Calculated properties

r²SCAN+rVV10 run on α-cristobalite SiO2(101) slab with 4.9 single Si–OH groups per square nanometer of surface, reaction O-SnMe3* + H2O → O-SnMe2(OH)* + CH4 (co-reactant's ligand exchange; following O-H* + SnMe4 → O-SnMe3* + CH4; the grafted Sn is bonded to one O of the surface), simulation cell of area 1.63 nm² finished: Sn–O interatomic distance for the new bond in the product structure = 2.00 Å